Within GGA-PBEsol, monoclinic Mg2ZnO3 [No. 9] is found to have a volume of 11.9 Å³/atom.
Within vdW-DF3-opt1, cubic CuZnGe [No. 216] is found to have a volume of 15.4 Å³/atom.
Within r²SCAN+SOC, hexagonal Zr2GeN [No. 194] is found to have a volume of 15.9 Å³/atom.
rhombohedral InCu2Sn4 [No. 166] (ε_biax = -1% in the (11-20) plane) was studied in r²SCAN, where its volume equals 22.8 Å³/atom.
cubic Ge5Sb3 [No. 221] was studied in LAK, where its volume equals 24.5 Å³/atom.
Within GGA-PBEsol, WRu3 [Pm-3m] is found to have a volume of 13.9 Å³/atom.
tetragonal Cs2KOI [No. 123] was studied in vdW-DF3-opt1, where its volume equals 35.3 Å³/atom.
trigonal KLiZnTe2 [No. 156] was studied in r²SCAN, where its volume equals 29.4 Å³/atom.